First-principles data

Formula	Symmetry	Method	Bulk modulus K [GPa]
Rh2Pt3	I4/mmm	DFT (r2SCAN)	262